compound & space group & case & functional & remark & result & experiment \\
\hline
Li$_5$PS$_4$Cl$_2$ & Amm2 & uniaxially strained by -0.75% along [010] & r2SCAN meta-GGA & - & atomic volume 18 Å^3/atom & - \\
ordered Si$_{0.5}$Ge$_{0.3}$Sn$_{0.2}$ & R3m & uniaxially strained by +2.4% along [0001] & PET-MAD-S 1.6 (machine-learned potential) & - & atomic volume 24 Å^3/atom & - \\
KMgP & P4/nmm & under biaxial strain of -4.5% in the (110) plane, other dimensions fixed & DFT (PBE) & - & total energy per atom referenced to zero strain 27.58 meV/atom; mean in-plane stress (negative in compression) -4.329 GPa & - \\
KYF$_4$ & R$\bar{3}$m & - & r2SCAN meta-GGA & doubtful: it includes the strain energy of another functional's geometry & E$_f$ -4.0 eV per atom & - \\
rutile TiO2 & P42/mnm & - & PBE+D3(BJ)-ATM & doubtful & average electron effective mass 0.86 m₀ & TiO2 (anatase, I41/amd): electron mass = 1 m_e (smallest effective mass, slightly oxygen-deficient) \\
NbSSe & P$\bar{6}$m2 & P$\bar{6}$m2 configuration, 35% heteroatomic pairs & PBE+D3(BJ) & - & calculated energy band gap 0.0 eV & - \\
NiSbTe4 & P2/m & -0.8% biaxial strain in the (010) plane & DFT-LDA & - & atomic volume 26 Å^3/atom & - \\
MgCl$_2$ & Pmma & - & HSE06 hybrid DFT & - & calculated direct band gap 5.671 eV & MgCl2 (R-3m): band gap = 9.2 eV \\